Simulation summary

## TiNi6Zn5 (P2/m)
r²SCAN results
resistivity times mean free path along worst axis: 26.9 ×10⁻¹⁶ Ω m²

## Sr$_2$IrInC (P4/mmm, #123)
r²SCAN results
resistivity times mean free path along worst axis: 19.5 ×10⁻¹⁶ Ω m²